Computed values

zinc-blende WN by RPBE => density of states within about 0.2 eV of the Fermi level 0.922 states/eV per atom, mean Fermi velocity 4.817 10⁵ m/s
tetragonal Nb2TaHfN4 (P4/mmm) by PBEsol => density of states within about 0.2 eV of the Fermi level 0.430 states/eV per atom